revPBE run on (1 0 0) orthorhombic RhIrO4 surface [Cmmm], film thickness 6.4 Å (remark: doubtful: it includes the strain energy of another functional's geometry) finished: specific surface energy = 1.3 J/m²
PET-OMat-S (machine-learned potential) run on ScCoSi [Pnma], (010) surface, 7.9 Å film finished: specific surface energy = 1.9 J/m²
DFT (LDA) run on In2AsSb [R-3m], (11-20) surface, 8.3 Å film (remark: doubtful: it includes the strain energy of another functional's geometry) finished: specific surface energy = 0.6 J/m²
PET-OMAD-S (machine-learned potential) run on rock-salt InP [Fm-3m], (110) surface, 7.8 Å film finished: specific surface energy = 0.7 J/m²; vs experiment: InP (F-43m): surface energy = 0.86 J/m² ((110) face, fracture surface energy)
DFT-PBE run on (1 0 0) orthorhombic PdNiGe2 surface [Pmn21], film thickness 5.3 Å (remark: doubtful: it includes the strain energy of another functional's geometry) finished: specific surface energy = 1.3 J/m²
PET-OMat-S (machine-learned potential) run on (0 1 0) orthorhombic CoNiB2 surface [Amm2], film thickness 5.8 Å finished: specific surface energy = 2.7 J/m²
PET-MAD-S 1.6 (machine-learned potential) run on CsLiBr2 [P4/nmm], (100) surface, 10.5 Å film finished: specific surface energy = 0.2 J/m²
SCAN run on (0 0 1) tetragonal FeGa3 surface [P42/mnm], film thickness 9.7 Å (remark: doubtful: it includes the strain energy of another functional's geometry) finished: specific surface energy = 1.8 J/m²
rigid-ion Morse (force field) run on (0 1 0) monoclinic MgZnO2 surface [Cm], film thickness 8.2 Å finished: specific surface energy = 1.3 J/m²
vdW-DF2 run on CoNi4Si10 [C2/m], (001) surface, 8.1 Å film finished: specific surface energy = 1.0 J/m²
PET-MAD-S 1.6 (machine-learned potential) run on zinc-blende GaSb [F-43m], (110) surface, 8.6 Å film finished: specific surface energy = 0.6 J/m²
PBEsol+U run on (1 0 0) orthorhombic TiSiO4 surface [Cmmm], film thickness 12.5 Å (remark: doubtful: it includes the strain energy of another functional's geometry) finished: specific surface energy = 1.0 J/m²
DFT-PBEsol run on (11-20) rhombohedral MoSiC2 surface [R3m], film thickness 4.7 Å (remark: doubtful: it includes the strain energy of another functional's geometry) finished: specific surface energy = 2.2 J/m²
EAM (force field) run on (0 1 0) monoclinic FeCo2Pt surface [C2/m], film thickness 7.7 Å finished: specific surface energy = 2.6 J/m²
SevenNet-l3i5 (machine-learned potential) run on (0001) trigonal EuCd2As2 surface [P-3m1], film thickness 7.3 Å finished: specific surface energy = 0.4 J/m²
rev-vdW-DF2 run on (10-10) trigonal TaMoN2 surface [P-3m1], film thickness 5.0 Å (remark: doubtful: it includes the strain energy of another functional's geometry) finished: specific surface energy = 2.3 J/m²
DFT-r2SCAN run on (1 1 0) zinc blende GaN surface, film thickness 9.5 Å finished: specific surface energy = 2.0 J/m²
MACE-MPA-0 (machine-learned potential) run on Ta2WCN2 [Amm2], (010) surface, 4.4 Å film finished: specific surface energy = 2.6 J/m²
PET-OMat-S (machine-learned potential) run on (1 1 0) tetragonal Mn2ZnAl surface [P4/mmm], film thickness 5.7 Å finished: specific surface energy = 1.7 J/m²
DFT-PBEsol run on Sn2Sb2Te5 [Cm], (010) surface, 6.2 Å film finished: specific surface energy = 0.2 J/m²
WC run on NaH [Fm-3m], (001) surface, 16.8 Å film (remark: doubtful: it includes the strain energy of another functional's geometry) finished: specific surface energy = 0.2 J/m²
PBEsol+D3(BJ) run on zinc-blende AlAs [F-43m], (110) surface, 4.1 Å film (remark: doubtful: it includes the strain energy of another functional's geometry) finished: specific surface energy = 0.9 J/m²
DFT-r2SCAN run on Cu2As [P4/nmm], (100) surface, 5.6 Å film finished: specific surface energy = 0.9 J/m²
r²SCAN+D4 run on (3 1 1) cubic Au surface [Fm-3m], film thickness 3.7 Å (remark: doubtful: it includes the strain energy of another functional's geometry) finished: specific surface energy = 1.3 J/m²; vs experiment: Au (fcc, Fm-3m): mean surface energy = 1.4 J/m² (solid surface tension)